DFT results

According to DFT-r2SCAN, Pd4Pt [R-3m] (remark: metallic, and in good metals electrons carry most of the heat) has a bulk/shear modulus ratio of 3.40, a longitudinal wave velocity of 4.51 km s⁻¹, a transverse speed of sound of 2.07 km s⁻¹, an average sound velocity of 2.33 km s⁻¹, a Debye temperature θ_D of 282 K and a κ_L,min of 0.79 W/(m K).

According to DFT-r2SCAN, ZrPt8 [I4/mmm] (remark: metallic, and in good metals electrons carry most of the heat) has a bulk/shear modulus ratio of 3.00, a longitudinal wave velocity of 4.35 km s⁻¹, a transverse speed of sound of 2.09 km s⁻¹, an average sound velocity of 2.35 km s⁻¹, a Debye temperature θ_D of 279 K and a κ_L,min of 0.76 W/(m K).

According to DFT-r2SCAN, Ti6WSn [Amm2, No. 38] (remark: metallic, and in good metals electrons carry most of the heat) has a bulk/shear modulus ratio of 2.66, a longitudinal wave velocity of 5.19 km s⁻¹, a transverse speed of sound of 2.60 km s⁻¹, an average sound velocity of 2.91 km s⁻¹, a Debye temperature θ_D of 335 K and a κ_L,min of 0.86 W/(m K).

According to DFT-r2SCAN, NiIr [C2/m, No. 12] (remark: metallic, and in good metals electrons carry most of the heat) has a bulk/shear modulus ratio of 2.42, a longitudinal wave velocity of 5.03 km s⁻¹, a transverse speed of sound of 2.59 km s⁻¹, an average sound velocity of 2.91 km s⁻¹, a Debye temperature θ_D of 372 K and a κ_L,min of 1.1 W/(m K).

According to DFT-r2SCAN, Sc2Hf2C3 [C2/m, No. 12] (remark: metallic, and in good metals electrons carry most of the heat) has a bulk/shear modulus ratio of 1.28, a longitudinal wave velocity of 6.31 km s⁻¹, a transverse speed of sound of 3.90 km s⁻¹, an average sound velocity of 4.30 km s⁻¹, a Debye temperature θ_D of 524 K and a κ_L,min of 1.3 W/(m K).

At the DFT-r2SCAN level, Cu8Zn2Al [C2/m, No. 12] (remark: metallic, and in good metals electrons carry most of the heat) shows a bulk/shear modulus ratio of 3.03, a longitudinal wave velocity of 5.04 km s⁻¹, a transverse speed of sound of 2.41 km s⁻¹, an average sound velocity of 2.71 km s⁻¹, a Debye temperature θ_D of 352 K and a κ_L,min of 1.0 W/(m K).

According to DFT-r2SCAN, Hf3NiIr2Al3 [P-62m, No. 189] (remark: metallic, and in good metals electrons carry most of the heat) has a bulk/shear modulus ratio of 2.21, a longitudinal wave velocity of 4.87 km s⁻¹, a transverse speed of sound of 2.59 km s⁻¹, an average sound velocity of 2.89 km s⁻¹, a Debye temperature θ_D of 339 K and a κ_L,min of 0.86 W/(m K).

According to DFT-r2SCAN, MgNi5As2 [Immm] (remark: metallic, and in good metals electrons carry most of the heat) has a bulk/shear modulus ratio of 2.98, a longitudinal wave velocity of 5.39 km s⁻¹, a transverse speed of sound of 2.60 km s⁻¹, an average sound velocity of 2.92 km s⁻¹, a Debye temperature θ_D of 368 K and a κ_L,min of 1.1 W/(m K).

According to r2SCAN+U, Ba3MgMo2O9 [C2, No. 5] has a bulk/shear modulus ratio of 1.66, a longitudinal wave velocity of 6.15 km s⁻¹, a transverse speed of sound of 3.56 km s⁻¹, an average sound velocity of 3.95 km s⁻¹, a Debye temperature θ_D of 494 K and a κ_L,min of 1.3 W/(m K).

According to DFT-r2SCAN, Mg2Si2AsP3 [C2, No. 5] has a bulk/shear modulus ratio of 2.08, a longitudinal wave velocity of 6.85 km s⁻¹, a transverse speed of sound of 3.71 km s⁻¹, an average sound velocity of 4.14 km s⁻¹, a Debye temperature θ_D of 443 K and a κ_L,min of 1.0 W/(m K).

At the DFT-r2SCAN level, AgZn3GaS5 [P1, No. 1] shows a bulk/shear modulus ratio of 2.51, a longitudinal wave velocity of 5.09 km s⁻¹, a transverse speed of sound of 2.60 km s⁻¹, an average sound velocity of 2.91 km s⁻¹, a Debye temperature θ_D of 317 K and a κ_L,min of 0.77 W/(m K).

According to DFT-r2SCAN, MgNi3Si2 [P6/mmm, No. 191] (remark: metallic, and in good metals electrons carry most of the heat) has a bulk/shear modulus ratio of 1.93, a longitudinal wave velocity of 6.96 km s⁻¹, a transverse speed of sound of 3.86 km s⁻¹, an average sound velocity of 4.30 km s⁻¹, a Debye temperature θ_D of 547 K and a κ_L,min of 1.5 W/(m K).

According to DFT-r2SCAN, Be2Sn2AsP3 [C2, No. 5] has a bulk/shear modulus ratio of 1.44, a longitudinal wave velocity of 5.84 km s⁻¹, a transverse speed of sound of 3.51 km s⁻¹, an average sound velocity of 3.88 km s⁻¹, a Debye temperature θ_D of 422 K and a κ_L,min of 0.96 W/(m K).

At the DFT-r2SCAN level, SrRh3Ga2 [P6/mmm, No. 191] (remark: metallic, and in good metals electrons carry most of the heat) shows a bulk/shear modulus ratio of 2.04, a longitudinal wave velocity of 5.13 km s⁻¹, a transverse speed of sound of 2.80 km s⁻¹, an average sound velocity of 3.12 km s⁻¹, a Debye temperature θ_D of 357 K and a κ_L,min of 0.88 W/(m K).

According to DFT-r2SCAN, BiGaSbO6 [P-31c, No. 163] (remark: metallic, and in good metals electrons carry most of the heat) has a bulk/shear modulus ratio of 1.98, a longitudinal wave velocity of 5.99 km s⁻¹, a transverse speed of sound of 3.29 km s⁻¹, an average sound velocity of 3.66 km s⁻¹, a Debye temperature θ_D of 473 K and a κ_L,min of 1.3 W/(m K).

According to DFT-r2SCAN, CaYNi4P4 [P4/mmm, No. 123] (remark: metallic, and in good metals electrons carry most of the heat) has a bulk/shear modulus ratio of 1.62, a longitudinal wave velocity of 6.64 km s⁻¹, a transverse speed of sound of 3.86 km s⁻¹, an average sound velocity of 4.29 km s⁻¹, a Debye temperature θ_D of 530 K and a κ_L,min of 1.4 W/(m K).

At the DFT-r2SCAN level, MnGa2Se2S2 [C2, No. 5] shows a bulk/shear modulus ratio of 1.83, a longitudinal wave velocity of 4.16 km s⁻¹, a transverse speed of sound of 2.34 km s⁻¹, an average sound velocity of 2.60 km s⁻¹, a Debye temperature θ_D of 270 K and a κ_L,min of 0.60 W/(m K).

According to DFT-r2SCAN, Ba2LaAg5S6 [C2/m, No. 12] has a bulk/shear modulus ratio of 2.40, a longitudinal wave velocity of 3.88 km s⁻¹, a transverse speed of sound of 2.01 km s⁻¹, an average sound velocity of 2.25 km s⁻¹, a Debye temperature θ_D of 232 K and a κ_L,min of 0.53 W/(m K).

According to DFT-r2SCAN, Y3Rh2Ir [P-3m1, No. 164] (remark: metallic, and in good metals electrons carry most of the heat) has a bulk/shear modulus ratio of 3.35, a longitudinal wave velocity of 4.34 km s⁻¹, a transverse speed of sound of 2.00 km s⁻¹, an average sound velocity of 2.26 km s⁻¹, a Debye temperature θ_D of 248 K and a κ_L,min of 0.63 W/(m K).

According to r2SCAN+rVV10, Cu2MgGeTe4 [I-42m, No. 121] has a bulk/shear modulus ratio of 2.46, a longitudinal wave velocity of 3.86 km s⁻¹, a transverse speed of sound of 1.98 km s⁻¹, an average sound velocity of 2.22 km s⁻¹, a Debye temperature θ_D of 218 K and a κ_L,min of 0.47 W/(m K).

According to DFT-r2SCAN, Zr4PN2S [P-6m2, No. 187] (remark: metallic, and in good metals electrons carry most of the heat) has a bulk/shear modulus ratio of 1.70, a longitudinal wave velocity of 7.24 km s⁻¹, a transverse speed of sound of 4.15 km s⁻¹, an average sound velocity of 4.61 km s⁻¹, a Debye temperature θ_D of 556 K and a κ_L,min of 1.4 W/(m K).

According to r2SCAN+rVV10, CrRhTe4 [P2/m, No. 10] (remark: metallic, and in good metals electrons carry most of the heat) has a bulk/shear modulus ratio of 2.85, a longitudinal wave velocity of 3.09 km s⁻¹, a transverse speed of sound of 1.51 km s⁻¹, an average sound velocity of 1.70 km s⁻¹, a Debye temperature θ_D of 173 K and a κ_L,min of 0.40 W/(m K).

At the DFT-r2SCAN level, KNbO(P2O7) [P21/c, No. 14] shows a bulk/shear modulus ratio of 1.69, a longitudinal wave velocity of 4.44 km s⁻¹, a transverse speed of sound of 2.56 km s⁻¹, an average sound velocity of 2.84 km s⁻¹, a Debye temperature θ_D of 343 K and a κ_L,min of 0.87 W/(m K).

According to DFT-r2SCAN, Hf6Zr2N [Fm-3m, No. 225] (remark: metallic, and in good metals electrons carry most of the heat) has a bulk/shear modulus ratio of 2.14, a longitudinal wave velocity of 4.04 km s⁻¹, a transverse speed of sound of 2.17 km s⁻¹, an average sound velocity of 2.42 km s⁻¹, a Debye temperature θ_D of 264 K and a κ_L,min of 0.63 W/(m K).

At the DFT-r2SCAN level, KDy(CO3)2 [C2/c] shows a bulk/shear modulus ratio of 2.30, a longitudinal wave velocity of 4.94 km s⁻¹, a transverse speed of sound of 2.59 km s⁻¹, an average sound velocity of 2.90 km s⁻¹, a Debye temperature θ_D of 367 K and a κ_L,min of 1.0 W/(m K).

At the DFT-r2SCAN level, YPt2Al5 [Immm, No. 71] (remark: metallic, and in good metals electrons carry most of the heat) shows a bulk/shear modulus ratio of 2.06, a longitudinal wave velocity of 5.22 km s⁻¹, a transverse speed of sound of 2.83 km s⁻¹, an average sound velocity of 3.16 km s⁻¹, a Debye temperature θ_D of 360 K and a κ_L,min of 0.89 W/(m K).

According to DFT-r2SCAN, CaIr3Si2 [Imma, No. 74] (remark: metallic, and in good metals electrons carry most of the heat) has a bulk/shear modulus ratio of 1.92, a longitudinal wave velocity of 5.34 km s⁻¹, a transverse speed of sound of 2.96 km s⁻¹, an average sound velocity of 3.29 km s⁻¹, a Debye temperature θ_D of 389 K and a κ_L,min of 0.98 W/(m K).

At the DFT-r2SCAN level, NaLa2OsO6 [P21/c, No. 14] shows a bulk/shear modulus ratio of 2.12, a longitudinal wave velocity of 5.10 km s⁻¹, a transverse speed of sound of 2.75 km s⁻¹, an average sound velocity of 3.07 km s⁻¹, a Debye temperature θ_D of 384 K and a κ_L,min of 1.0 W/(m K).

At the r2SCAN+rVV10 level, Au2InTe3 [Cc, No. 9] (remark: metallic, and in good metals electrons carry most of the heat) shows a bulk/shear modulus ratio of 4.77, a longitudinal wave velocity of 3.04 km s⁻¹, a transverse speed of sound of 1.23 km s⁻¹, an average sound velocity of 1.39 km s⁻¹, a Debye temperature θ_D of 131 K and a κ_L,min of 0.31 W/(m K).

According to DFT-r2SCAN, MgRhCuIn [F-43m, No. 216] (remark: metallic, and in good metals electrons carry most of the heat) has a bulk/shear modulus ratio of 3.36, a longitudinal wave velocity of 4.60 km s⁻¹, a transverse speed of sound of 2.12 km s⁻¹, an average sound velocity of 2.39 km s⁻¹, a Debye temperature θ_D of 285 K and a κ_L,min of 0.79 W/(m K).

According to DFT-r2SCAN, Mn2PtCu [I-4m2, No. 119] (remark: metallic, and in good metals electrons carry most of the heat) has a bulk/shear modulus ratio of 2.06, a longitudinal wave velocity of 4.65 km s⁻¹, a transverse speed of sound of 2.52 km s⁻¹, an average sound velocity of 2.82 km s⁻¹, a Debye temperature θ_D of 350 K and a κ_L,min of 0.94 W/(m K).

At the DFT-r2SCAN level, HfZrCSe [P-3m1] (remark: metallic, and in good metals electrons carry most of the heat) shows a bulk/shear modulus ratio of 1.42, a longitudinal wave velocity of 5.84 km s⁻¹, a transverse speed of sound of 3.52 km s⁻¹, an average sound velocity of 3.89 km s⁻¹, a Debye temperature θ_D of 458 K and a κ_L,min of 1.1 W/(m K).